DFT results

1. V2CGe (R3m), (11-20) surface, 5.9 Å film: GGA-PBEsol density of states within about 0.2 eV of the Fermi energy 0.865 states/eV per atom
2. Sr2GaNbO6 (I4/m), (100) surface, 5.5 Å film: r²SCAN surface energy σ 1.09 J/m^2
3. Pt4Ni3Al2 (C2/m), Au dopant on a Pt site (next to 4 Al, 4 Ni and 4 Pt), substituted fraction x = 1/16: mBEEF density of states within about 0.4 eV of the Fermi energy 0.944 states/eV per atom
4. CoPt8(110) slab (I4/mmm), 17.5 Å thick: HSE calculated E_gap 0.00 eV
5. BaTi2Nb2O6 (Cmmm), N dopant on an O site (6-fold site), substituted fraction x = 1/18: SevenNet-l3i5+D3(BJ) (machine-learned potential) ΔE_sub 3.53 eV
6. Sr3Ta2TiO9 (P-3m1): HISS bulk modulus B_0 202 GPa
7. ordered Cd0.4Zn0.6S (Cm): r²SCAN volume 21.7 Å³ per atom
8. PdNi2B(001) slab (Cmcm), 13.3 Å thick: GGA-PBEsol surface energy σ 2.36 J/m^2